Calculated properties

MgSnO2 (Pmm2), Pmm2 order with 67% unlike pairs | LDA | energy relative to the Imma ordering 14.33 meV atom⁻¹